Calculated properties

Task: estimate the r²SCAN+rVV10 result for a 5-atom Rh cluster on bare NiAl(110) (unreacted with the surface) (remark: this method missed its lab check).
Answer: energy of the heaped or upright form less the flat-lying form 1.19 eV

Q: What does HSE06 hybrid DFT give for a substitutional iron impurity at the silicon site (Fe_Si) in Si₂N₂O [Cmc2₁] (charge -2, spin 2, about C1 symmetry, nucleus: Fe with 1 O at 1.88 Å and 3 N at 1.98 Å, part of the defect and with the most spin)?
A: The net spin on the atom (in its Voronoi cell) is 3.621 electrons, the net s spin on the atom (in its PAW sphere) is 0.019 electrons, the net p spin on the atom (in its PAW sphere) is 0.060 electrons and the net d spin on the atom (in its PAW sphere) is 3.464 electrons.